Calculated properties

Task: estimate the r2SCAN with spin–orbit coupling result for Cl4 F2 Sn1 Tl2 (space group C2/m).
Answer: spin splitting of the valence band 0.00 meV, valence-band spin-splitting coefficient α 0.00 eV Å, spin-orbit-induced spin splitting in the conduction band 0.00 meV and k-linear conduction-band spin-splitting coefficient 0.00 eV Å

Task: estimate the DFT (r2SCAN) result for Ga1 Mn2 Pt5 (space group Pbam).
Answer: calculated E_gap with SO coupling 0.00 eV

Task: estimate the DFT (r2SCAN) result for Co3 Hf2 Ir1 (space group R-3m).
Answer: DOS(EF) 0.58 per eV per atom

Q: What does r2SCAN+U give for Ca1 Fe2 O24 P6 Sb2 (space group R-3)?
A: The average net Bader charge per Ca atom is 1.71 e, the average net Bader charge per Fe atom is 2.09 e, the average net Bader charge per Sb atom is 3.27 e, the average net Bader charge per P atom is 3.90 e and the average net Bader charge per O atom is -1.49 e.